Formula, System, Functional, Remark, Net Ru growth per cycle (100 °C) [atoms/nm²], Net Ru growth per cycle (200 °C) [atoms/nm²], Net Ru growth per cycle (300 °C) [atoms/nm²], Net Ru growth per cycle (400 °C) [atoms/nm²]
Ru(dmbd)(CO)3/(CH3)3CNH2 thermal ALD process for Ru on Ru(0001), "doses: 10 Pa for 2 s then 100 Pa for 10 s, with 5 s purges, dmbd: 2,3-dimethylbutadiene", a mean-field microkinetic model on rev-vdW-DF2 (worse than guessing on published processes), "this model missed its lab check; the model has no sink for the precursor's carbon, so any that stays limits growth; no growth of Ru, with solid C favoured; that may be false, as this functional puts deposition too far uphill", 0.00, 0.00, 0.00, 0.050